## KC2N2I (C2/m)
DFT (r2SCAN) results
mean clamped-ion dielectric constant: 2.527
directionally averaged long-wavelength refractive index: 1.590